compound & space group & system & theory & remark & result \\
\hline
tetragonal IrCo$_3$La$_4$Ge$_4$ & I-42m & - & r2SCAN & - & density of states within about 0.4 eV of the Fermi energy 0.638 states/eV per atom; spin polarization P close to the Fermi level 6.22 %; ω$_{max}$(Γ) of the simulation cell 234.4 cm⁻¹; largest on-site spin moment 1.080 Bohr magnetons; enthalpy of mixing ΔH$_{mix}$ from the P4/nmm end members LaCoGe and LaIrGe 5.608 meV per atom \\
YSn3Sb4 & Pm-3m & - & PBEsol & - & density of states within about 0.4 eV of the Fermi energy 0.561 states/eV per atom; ω$_{max}$(Γ) of the simulation cell 171.9 cm⁻¹ \\
Ba2Zr2AsP & Imma & - & r2SCAN & - & density of states within about 0.4 eV of the Fermi energy 0.750 states/eV per atom \\
trigonal SnPb$_5$S$_5$Te & P3m1 & ε$_{biax}$ = -2% in the (11-20) plane & rMS-RPBEl & - & density of states within about 0.4 eV of the Fermi energy 0.058 states/eV per atom \\
tetragonal GaZn$_2$Ca$_3$ & P4/mmm & - & HSE06 & - & density of states within about 0.4 eV of the Fermi energy 0.485 states/eV per atom \\
triclinic Cd$_2$Ca$_5$Ba$_3$ & P1 & - & r2SCAN+D3(BJ) & - & density of states within about 0.4 eV of the Fermi energy 1.067 states/eV per atom; enthalpy of mixing ΔH$_{mix}$ from the I4/m end members Ca$_4$Cd and Ba$_4$Cd 33.05 meV per atom \\
tetragonal ZrSe & P4/nmm & - & HSE06 & - & density of states within about 0.4 eV of the Fermi energy 0.476 states/eV per atom; ω$_{max}$(Γ) of the simulation cell 239.8 cm⁻¹ \\
CaMg2Y3Te3Se3 & Cm & - & LDA & - & density of states within about 0.4 eV of the Fermi energy 0.469 states/eV per atom \\
Sc3Co2Pd & P4/mmm & - & PBEsol+SOC & - & density of states within about 0.4 eV of the Fermi energy 0.574 states/eV per atom; largest on-site spin moment 0.701 Bohr magnetons; magnitude of the largest atomic orbital magnetic moment 0.036 Bohr magnetons \\
tetragonal Al$_2$PdNi$_3$Mg$_2$ & I4mm & - & PBEsol & - & density of states within about 0.4 eV of the Fermi energy 0.464 states/eV per atom; Hill-averaged shear modulus G$_H$ 48.15 GPa; Young's modulus (Voigt–Reuss–Hill average) 127.7 GPa; ω$_{max}$(Γ) of the simulation cell 354.6 cm⁻¹; enthalpy of mixing ΔH$_{mix}$ from the P4/mmm end members MgNi$_2$Al and MgPd$_2$Al 10.95 meV per atom; Poisson's ratio (Voigt–Reuss–Hill average) 0.326 \\
tetragonal Ni$_2$TiCoN & P4/mmm & - & PBEsol+SOC & doubtful & density of states within about 0.4 eV of the Fermi energy 1.392 states/eV per atom; largest on-site spin moment 0.002 Bohr magnetons \\
YMnRuSi2 & I-4m2 & - & vdW-DF-cx & - & density of states within about 0.4 eV of the Fermi energy 0.515 states/eV per atom; spin polarization P close to the Fermi level -14.94 %; largest on-site spin moment 2.572 Bohr magnetons \\
SnGe7C4 & P3m1 & +1% uniaxial strain along [11-20] & LAK & - & density of states within about 0.4 eV of the Fermi energy 0.126 states/eV per atom \\
tetragonal BiHfZn & P4/nmm & - & HSE06 & - & density of states within about 0.4 eV of the Fermi energy 0.353 states/eV per atom \\
monoclinic PtZrSTe$_3$ & Pm & - & r2SCAN+D3(BJ) & - & density of states within about 0.4 eV of the Fermi energy 0.222 states/eV per atom \\
monoclinic Cu$_4$W & C2/m & - & optB88-vdW & - & density of states within about 0.4 eV of the Fermi energy 0.448 states/eV per atom \\
monoclinic Ni$_3$Ca$_2$SrSi$_6$ & C2/m & - & rVV10 & - & density of states within about 0.4 eV of the Fermi energy 0.343 states/eV per atom \\
Co3Ni & P-6m2 & - & LDA & - & density of states within about 0.4 eV of the Fermi energy 1.158 states/eV per atom; spin polarization P close to the Fermi level -49.26 %; largest on-site spin moment 1.575 Bohr magnetons \\
orthorhombic IrNi$_2$Mn$_3$Hf$_6$ & Immm & - & PBEsol & - & density of states within about 0.4 eV of the Fermi energy 0.690 states/eV per atom; Hill-averaged shear modulus G$_H$ 73.21 GPa; Young's modulus (Voigt–Reuss–Hill average) 193.9 GPa; ω$_{max}$(Γ) of the simulation cell 221.2 cm⁻¹; enthalpy of mixing ΔH$_{mix}$ from the Fm-3m end members Hf$_2$MnIr and Hf$_2$MnNi 8.419 meV per atom; Poisson's ratio (Voigt–Reuss–Hill average) 0.324 \\
orthorhombic ZrLuYP$_3$ & Cmcm & - & r2SCAN & - & density of states within about 0.4 eV of the Fermi energy 0.258 states/eV per atom; ω$_{max}$(Γ) of the simulation cell 336.7 cm⁻¹; enthalpy of mixing ΔH$_{mix}$ from the I4/mmm end members Y$_2$ZrP$_3$ and Lu$_2$ZrP$_3$ 4.225 meV per atom \\
trigonal Mo$_3$WZr$_2$N$_6$ & P312 & - & r2SCAN & - & density of states within about 0.4 eV of the Fermi energy 0.313 states/eV per atom \\
orthorhombic SnPtMg$_2$Sr & Fmm2 & - & HSE06 & - & density of states within about 0.4 eV of the Fermi energy 0.405 states/eV per atom \\
hexagonal Nb$_2$TiN$_3$ & P6$_3$mc & - & WC & - & density of states within about 0.4 eV of the Fermi energy 0.599 states/eV per atom \\
tetragonal CuVAs & P4/nmm & - & PBEsol & - & density of states within about 0.4 eV of the Fermi energy 0.576 states/eV per atom; Hill-averaged shear modulus G$_H$ 48.59 GPa; Young's modulus (Voigt–Reuss–Hill average) 131.1 GPa; C$_{11}$ 189.9 GPa; C$_{12}$ 119.8 GPa; C$_{13}$ 97.76 GPa \\
monoclinic Y$_{10}$PN & P2/m & - & PBEsol & - & density of states within about 0.4 eV of the Fermi energy 1.194 states/eV per atom \\
orthorhombic PdCu$_5$V$_2$ & C222 & - & r2SCAN & not the ground state & density of states within about 0.4 eV of the Fermi energy 0.658 states/eV per atom; spin polarization P close to the Fermi level 38.40 %; ω$_{max}$(Γ) of the simulation cell 271.0 cm⁻¹; largest on-site spin moment 1.851 Bohr magnetons \\
trigonal Pt$_4$SnS$_3$Se$_7$ & P3m1 & - & vdW-DF3-opt2 & - & density of states within about 0.4 eV of the Fermi energy 0.242 states/eV per atom \\
tetragonal Au$_4$O$_3$ & I4$_1$/amd & - & BEEF-vdW & - & density of states within about 0.4 eV of the Fermi energy 0.386 states/eV per atom \\
orthorhombic GeC (germanium carbide) & Ama2 & - & HISS & - & density of states within about 0.4 eV of the Fermi energy 0.166 states/eV per atom; ω$_{max}$(Γ) of the simulation cell 1426 cm⁻¹ \\
monoclinic Al$_2$GaInB$_2$Sb$_6$ & Cm & - & r2SCAN+SOC & - & density of states within about 0.4 eV of the Fermi energy 0.057 states/eV per atom \\
trigonal V$_4$S$_5$Te$_3$ & P3m1 & - & optB88-vdW & - & density of states within about 0.4 eV of the Fermi energy 0.827 states/eV per atom; spin polarization P close to the Fermi level 44.44 %; largest on-site spin moment 1.172 Bohr magnetons \\
Hf3S2Se2Te2 & C2/m & - & rVV10 & - & density of states within about 0.4 eV of the Fermi energy 0.192 states/eV per atom; Hill-averaged shear modulus G$_H$ 19.89 GPa; Young's modulus (Voigt–Reuss–Hill average) 48.93 GPa; Poisson's ratio (Voigt–Reuss–Hill average) 0.230 \\